Simulation summary

Q: What does r²SCAN+rVV10 give for the reaction aniline → NHPh* + H* (by N-H scission) on cobalt (0001) with 100% of its fcc hollows filled by adsorbed H (A = 0.84 nm² per cell)?
A: The N–H separation at the saddle point for the bond that breaks is 1.60 Å, the lower bound on the imaginary frequency of the transition state is 732 cm-1 and the ΔZPE‡ relative to the separated reactants is -0.18 eV.

Q: What does r²SCAN+rVV10 give for the reaction SiMe2(nBu)(NMe2) → SiC8H21N(H)* (in which the surface's O-H bond parts, with what it took from the surface in brackets; SiMe2(nBu)(NMe2) = butyl(dimethylamino)dimethylsilane) on a-SiO₂ slab with 4.1 surface OH per nm² (A = 1.45 nm² per cell) (remark: one patch of a glass that a learned potential made; the saddle may be that of another motion; the slab has a lower form)?
A: The d_TS(N–H) of the bond formed in the reaction is 2.51 Å, the O–H separation at the saddle point for the bond that breaks is 0.97 Å and the lower bound on the imaginary frequency of the transition state is 140 cm-1.

Q: What does r²SCAN+rVV10 give for the reaction aniline → NHPh* + H* (by N-H scission) on Pt(111) (clean surface) (A = 1.07 nm² per cell) (remark: its electronic state is in doubt)?
A: The N–H separation at the saddle point for the bond that breaks is 1.55 Å, the lower bound on the imaginary frequency of the transition state is 854 cm-1 and the ΔZPE‡ relative to the separated reactants is -0.20 eV.

Task: estimate the r²SCAN+rVV10 result for the reaction aniline → NHPh* + H* (by N-H scission, on the surface's metal atoms) on (2×2)-O/Ru(0001) with 1/4 ML of O at hcp sites (A = 1.01 nm² per cell).
Answer: N–H separation at the saddle point for the bond that breaks 1.54 Å and lower bound on the imaginary frequency of the transition state 1212 cm-1